Calculated properties

Crystal	Theory	Result
C2/m CuAl(001) on Fm-3m Li2O(111)	r2SCAN+rVV10	shortest interatomic distance across the interface 2.10 Å; interface dipole barrier 2.65 eV
NdS2(100) [P21/c]/Ge(100) [Fd-3m] junction	r2SCAN+rVV10	shortest interatomic distance across the interface 2.44 Å; interface dipole barrier -0.0204 eV
Ni2Si(101) [Pnma]/WS2(0001) [P63/mmc] junction	r2SCAN+rVV10	shortest interatomic distance across the interface 2.14 Å; interface dipole barrier 0.362 eV
NiSb(10-11) [P63/mmc]/InN(11-20) [P63mc] junction	r2SCAN+rVV10	shortest interatomic distance across the interface 1.85 Å; interface dipole barrier -0.211 eV
Fd-3m LaRu2(110) on Pbam Bi2Al4O9(010)	r2SCAN+rVV10	shortest interatomic distance across the interface 2.26 Å; interface dipole barrier 0.362 eV
MoP(0001) [P-6m2]/PdS2(001) [Pbca] junction	r2SCAN+rVV10	shortest interatomic distance across the interface 2.36 Å; interface dipole barrier -0.679 eV
In(101) [I4/mmm]/BeAl2O4(100) [Pnma] junction	r2SCAN+rVV10	shortest interatomic distance across the interface 2.37 Å; interface dipole barrier 0.471 eV
Ba2ZnSb2(110) [Ibam]/Si(111) [Fd-3m] junction	r2SCAN+rVV10	shortest interatomic distance across the interface 2.74 Å
P63/mmc Ti(0001) on P6322 BaAl2O4(0001)	r2SCAN+rVV10	shortest interatomic distance across the interface 1.99 Å; interface dipole barrier 1.85 eV
Hf2Ge(101) [I4/mcm]/MgAl2C2(10-11) [P-3m1] junction	r2SCAN+rVV10	shortest interatomic distance across the interface 2.30 Å; interface dipole barrier 0.668 eV
TaN(100) [Fm-3m]/BaTiO3(100) [P4mm] junction	r2SCAN+rVV10	shortest interatomic distance across the interface 2.04 Å; interface dipole barrier -1.27 eV
TaRu(110) [P4/mmm]/GeO2(101) [P42/mnm] junction	r2SCAN+rVV10	shortest interatomic distance across the interface 2.07 Å